Q: What does HISS give for N3≡Si• + NH<sub>2</sub> near the polar-face Si<sub>3</sub>N<sub>4</sub>/GaN interface (N-face (000-1) GaN/a-Si<sub>3</sub>N<sub>4</sub> interface 2, 5.1 Å into the Si<sub>3</sub>N<sub>4</sub>) (remark: one site in one model; the site was built around H, so may be tight; a lower structure may be missing; not checked against measurements)?
A: The passivation reaction energy (negative if exothermic) exchanging atoms with N2 molecules and H2 molecules (Fermi level at mid-gap of GaN) is -3.03 eV and the passivation reaction energy (negative if exothermic) from NH3, releasing 1/2 H2 (Fermi level at mid-gap of GaN) is -1.80 eV.

Task: estimate the r2SCAN+rVV10 result for the reaction CaBr* + F* + SiBr4(g) → CaBr2* + SiFBr3(g) at a top Ca atom (originally bonded to 7 F) on CaF<sub>2</sub>(111) surface (in-plane supercell area: 1.52 nm2) (remark: not checked against measurements; a state may be metastable).
Answer: reaction energy of the ligand's uptake -0.68 eV

Q: What does harmonic transition-state theory on rev-vdW-DF2 give for the loss of one Br atom from adsorbed MoBr<sub>4</sub> to the Mo(110) surface, leaving MoBr<sub>3</sub>* and Br*, at an oxygen precoverage of 10.7 atoms per nm² (periodic surface cell of 1.12 square nanometres) (remark: this method missed its lab check on clean surfaces' barriers; the layer has a lower arrangement that the search missed; the layer rearranges into a higher form than its reference, and a lower one may exist; may be too fast, as any rise to the separated fragments isn't counted)?
A: The log10 of the reaction probability per collision from the gas (300 °C, if the layer doesn't block it) is 0.0.

Task: estimate the PBEsol on HSE06 geometries result for the (F<sub>O</sub> + Ti<sub>Mg</sub>) complex in magnesium oxide (MgO) (#225) (q = 0, S = 3/2, approximate Cs symmetry).
Answer: net spin on all the F atoms 0.11 electrons, net spin on all the Mg atoms 0.43 electrons, net spin on all the O atoms 0.48 electrons and net spin on all the Ti atoms 1.98 electrons